At the hybrid DFT (HSE06) level, Na on the Sc site in scheelite ScVO4 (1 in 4) shows a unit-cell parameter c of 10.89 Å, an average distance from the impurity site to the 8 nearest atoms of 2.431 Å and a relative change in volume per atom of 4.276 %. According to DFT (r2SCAN), Pb substituting for Tl in Pd2TlSe3 [P-3m1] (1 in 6) (remark: doubtful: two programs disagree under PBEsol) has a unit-cell parameter c of 5.876 Å and a relative change in volume per atom of -1.097 %. According to r²SCAN+rVV10, Ca3PbMo2O10 [Pmm2, orthorhombic] (remark: doubtful: two programs disagree under rev-vdW-DF2) has a unit-cell parameter c of 7.954 Å. At the DFT (r2SCAN) level, Ga substituting for Zn (site 3 of 3) in Zn12In [I4/mmm] (4.17% Ga) (remark: doubtful: the cells may differ in a second way, such as a distortion that only some of them made, so their differences needn't come from the stated change) shows a unit-cell parameter c of 5.213 Å and an average distance from the impurity site to the 10 nearest atoms of 2.807 Å.